Compound & Symmetry & Case & Functional & Remark & Result \\
\hline
Pb4SnS4Se & C2/m & neutral H interstitial, 30-atom cell, from the pure elements & r2SCAN & - & E$_f$ 1.55 eV \\
Sr$_2$Rh$_4$CuSb$_3$ & P-4m2 & - & HISS & - & electronic DOS in a window of about ±0.4 eV centered on the Fermi energy 0.462 states/eV per atom \\
Pb2Cd2SnSe5 & R-3m & (11-20) surface, 8.4 Å film & SevenNet-0 (machine-learned potential) & - & γ$_{surf}$ 0.15 J/m^2 \\
BaAuZnIn & R3m & - & PET-MAD-S 1.6 (machine-learned potential) & - & bulk elastic modulus 49 GPa \\
Au$_4$GeP$_{10}$ & R3m & - & TM & - & electronic DOS in a window of about ±0.4 eV centered on the Fermi energy 0.139 states/eV per atom \\
Ta$_2$Mo$_2$Se$_5$Te$_3$ & P1 & neutral molybdenum vacancy defect (site 1 of 2), vs. pure elements, 24 atoms/cell & LDA & doubtful: it includes the strain energy of another functional's geometry & E$_f$ 3.55 eV \\
BaIn$_2$S$_2$Se$_2$ & Cccm & nitrogen-on-sulfur substitution, sublattice concentration 1/8 & PBEsol & - & substitution energy 3.77 eV \\
ScZrIn & - & (100) surface slab, approximately 8 Å thick & HSE06 & - & work function Φ 3.02 eV \\
Rh2CoSb & I4/mmm & (100) surface, 7.9 Å film & rVV10 & - & electronic DOS in a window of about ±0.2 eV centered on the Fermi energy 1.058 states/eV per atom; spin polarisation near the Fermi level -25.80 %; maximum spin magnetic moment on a single atom 1.819 μB \\
ScHf6N8 & Fm-3m & neutral Hf vacancy, 30-atom cell & r2SCAN & - & mean radial displacement of the defect's first coordination shell (positive outward) 0.119 Å; largest host-atom relaxation distance 0.150 Å \\
WPtCu & P4/nmm & (1 0 0) facet, 6.9-Å-thick slab & PBEsol & - & γ$_{surf}$ 2.81 J/m^2 \\
Ba$_2$Pt$_6$GeAs & R-3m & phosphorus-on-arsenic substitution, sublattice concentration 1/4 & r2SCAN & - & unit-cell edge length a 6.674 Å; c-axis length 16.75 Å; average bond length at the dopant site (6 nearest neighbors) 2.373 Å; relative variation of the volume per atom -0.897 % \\
ZrV$_2$Ge$_2$ & P4/mbm & - & r²SCAN+rVV10 & doubtful: it includes the strain energy of another functional's geometry & ΔH$_f$ -0.40 eV per atom \\
BiGaSe$_3$ & P2$_1$/m & (0 1 0) facet, 7.8-Å-thick slab & r2SCAN & doubtful: the cells may differ in a second way, such as a distortion that only some of them made, so their differences needn't come from the stated change & ionization potential 5.55 eV \\
CdHgZnSe3 & Cm & - & r2SCAN & - & harmonic mean of the directional hole effective masses 0.161 mₑ \\
ordered GaP$_{0.8}$Sb$_{0.2}$ & Cm & - & r2SCAN & - & volume 21.7 A^3/atom \\
Fe4Co3 & I4/mmm & (100) surface, 7.0 Å film & HSE06 & doubtful: the cells may be in different spin or electronic states, so their differences needn't come from the stated change & work function Φ 3.64 eV \\
BaZn$_2$Sb$_2$ & Pnma & (0 1 0) facet, 4.5-Å-thick slab & r2SCAN & - & E$_{vac}$ − E$_{CBM}$ 3.01 eV \\
Y$_2$Cu$_2$GeSn & P3m1 & (11-20) facet, 8.7-Å-thick slab & PBEsol & - & γ$_{surf}$ 1.52 J/m^2 \\
SrY$_2$Al$_9$ & R-3m & potassium-on-strontium substitution, sublattice concentration 1/4 & HSE06 & - & electronic DOS in a window of about ±0.4 eV centered on the Fermi energy 0.356 states/eV per atom \\
ScZrN$_2$ & P4/mmm & antimony-on-scandium substitution, sublattice concentration 1/8 & PET-OMAD-S (machine-learned potential) & - & substitution energy 7.20 eV \\
HfZr2Cr2N5 & C2/m & (010) surface, 8.9 Å film & PBEsol+DMFT & - & max. long-lived d moment (PM state) 3.537 μB; highest instantaneous on-site magnetic moment of the d electrons 3.697 μB \\
CoTeI & Pmmn & 2D slab, 3-layer slab & GAM & - & electronic DOS in a window of about ±0.2 eV centered on the Fermi energy 0.540 states/eV per atom \\
Sb2Se2Te & R-3m & Pt substituting for Sb, 1 in 26 & PBE0 & - & total spin moment per cell 1 μB; maximum spin magnetic moment on a single atom 0.318 μB \\